| Formula | Space group | Case | Method | Remark | Result |
|---|---|---|---|---|---|
| (10$\bar{1}$0)-oriented CdEuSn surface | P6$_{3}$mc | slab thickness = 8.5 Å | DFT (r2SCAN) | doubtful: it includes the strain energy of another functional's geometry | surface energy σ 1.05 J/m² |
| H$_{4}$KNa$_{3}$ | Pm$\bar{3}$m | - | r2SCAN+D3(BJ) | - | Voigt–Reuss–Hill shear modulus 18.17 GPa; polycrystalline Young's modulus (Hill) 42.71 GPa; enthalpy of mixing ΔH$_{mix}$ from the Fm$\bar{3}$m end members KH and NaH 54.31 meV atom⁻¹; Poisson's ratio (Voigt–Reuss–Hill average) 0.175; v$_{L}$ (polycrystal) 5.604 km/s; polycrystalline transverse sound velocity 3.516 km/s |
| (11$\bar{2}$0)-oriented AuGaZr surface | P$\bar{6}$m2 | slab thickness = 6.5 Å | r2SCAN+SOC | - | density of states N(E) averaged over approximately E$_{F}$ ± 0.2 eV 0.734 states/eV per atom |
| UH2O4 | Cmce | Np substituting for U, 1 in 8 | DFT (r2SCAN) | doubtful: it includes the strain energy of another functional's geometry | substitution energy 1.12 eV |
| (11$\bar{2}$0)-oriented MgRh$_{4}$Zn$_{3}$ surface | R$\bar{3}$m | slab thickness = 4.2 Å | DFT (r2SCAN) | - | work function 4.52 eV |
| MgRa$_{2}$Sb$_{2}$ | Ibam | neutral $\mathrm{Sb_{i}}$, 30-atom host supercell | DFT (PBEsol) | doubtful | net magnetic moment of the simulation cell (spin only) 0.248 Bohr magnetons; maximum spin magnetic moment on a single atom 0.067 Bohr magnetons |
| KScRu2O6 | Imm2 | (100) surface, 8.4 Å film | hybrid DFT (HSE06) | - | maximum spin magnetic moment on a single atom 1.217 Bohr magnetons |
| AgSeTeY | Cmm2 | neutral $\mathrm{Y_{i}}$, 32-atom cell, chemical potentials of the pure elements | N12 | doubtful: it includes the strain energy of another functional's geometry | energy of formation -0.39 eV |
| CsKNa$_{2}$SeTe | P4mm | - | DFT (r2SCAN) | - | mean atomic volume 34.7 Å³/atom |
| Al$_{3}$Sr$_{2}$Zn | Cm | - | DFT (PBEsol) | - | compression modulus 46 GPa |
| Cu$_{3}$O$_{4}$Sr | P4/mmm | neutral $\mathrm{V_{Cu}}$ (site 1 of 2), 32-atom host supercell | PBEsol+DMFT | - | max. long-lived d moment (PM state) 0.777 Bohr magnetons; largest instantaneous d-electron local moment 0.924 Bohr magnetons |
| Ga$_{3}$In$_{3}$SSe$_{5}$ | Cm | 2D slab, 1-layer-thick film | HSE06+D3 | - | theoretical E$_{g}$ 2.42 eV |